cubic Cs$_3$AuIn$_6$ [Pm$\bar{3}$m, #221] by r2SCAN -> net magnetic moment μ 0.00 μB/atom
orthorhombic Al$_5$Sb$_4$P [Pna2$_1$, #33] by r2SCAN+rVV10 -> net magnetic moment μ 0.00 μB/atom
orthorhombic ThFe$_2$GeC [Cmcm, #63] by r2SCAN -> net magnetic moment μ 0.00 μB/atom
Sc2Co4H [R3m] by r2SCAN -> net magnetic moment μ 0.55 μB/atom
orthorhombic HfNiGe [Pnma, #62] by r2SCAN -> net magnetic moment μ 0.00 μB/atom
Zn2Ga2O5 [P63/mmc] by r2SCAN -> net magnetic moment μ 0.00 μB/atom
tetragonal MoOCl$_3$ (molybdenum trichloride oxide) [P$\bar{4}$2$_1$m, #113] by HSE06 -> net magnetic moment μ 0.00 μB/atom
orthorhombic Li$_5$NbO$_4$ [Pmmn, #59] by r2SCAN -> net magnetic moment μ 0.00 μB/atom
orthorhombic lanthanum titanium trioxide by HSE06 -> net magnetic moment μ 0.00 μB/atom; vs measured: LaTiO3 (phase not stated): saturation moment per atom 0.0014 μB (4.2 K, weak ferromagnet)
monoclinic Ti$_2$NiGe$_2$ [P2$_1$/m, #11] by r2SCAN -> net magnetic moment μ 0.00 μB/atom
monoclinic Y$_2$NiSnSe$_6$ [P2$_1$/c, #14] by r2SCAN -> net magnetic moment μ 0.00 μB/atom
orthorhombic Mg$_3$MnRu$_3$Sb$_3$O$_{20}$ [Cmm2, #35] by r2SCAN -> net magnetic moment μ 0.07 μB/atom
orthorhombic Sr$_3$Al$_5$P [Pmmn, #59] by r2SCAN -> net magnetic moment μ 0.00 μB/atom
monoclinic Al$_2$NbO$_5$ [P2$_1$/c, #14] by r2SCAN+rVV10 -> net magnetic moment μ 0.00 μB/atom
monoclinic ThZrNbSb [P2$_1$/m, #11] by r2SCAN -> net magnetic moment μ 0.00 μB/atom
monoclinic GaGeBi$_2$ [Pm, #6] by r2SCAN+rVV10 -> net magnetic moment μ 0.00 μB/atom
orthorhombic Mn$_2$SiTe$_4$ [Pnma, #62] by r2SCAN+rVV10 (remark: the magnetic order is undecided) -> net magnetic moment μ 0.00 μB/atom
trigonal Cu$_3$WSe$_5$ [P312, #149] by r2SCAN+rVV10 -> net magnetic moment μ 0.00 μB/atom
orthorhombic MnAlO$_2$(BO$_3$) [Cmc2$_1$, #36] by r2SCAN+U (remark: the magnetic order is undecided) -> net magnetic moment μ 0.38 μB/atom
orthorhombic Y$_2$Cr$_3$Sn$_5$ [Cmcm, #63] by r2SCAN (remark: the magnetic order is undecided) -> net magnetic moment μ 0.00 μB/atom
CaGeO4 [P-1] by r2SCAN -> net magnetic moment μ 0.03 μB/atom
Ga8O5(BO4)(BO3)3 [Cm] by r2SCAN+rVV10 -> net magnetic moment μ 0.00 μB/atom
monoclinic Fe$_{12}$O$_{15}$(OH)$_6$·H$_2$O [C2, #5] by r2SCAN+U+rVV10 -> net magnetic moment μ 0.00 μB/atom
orthorhombic RaAu$_2$SnS$_4$ [Pban, #50] by r2SCAN -> net magnetic moment μ 0.00 μB/atom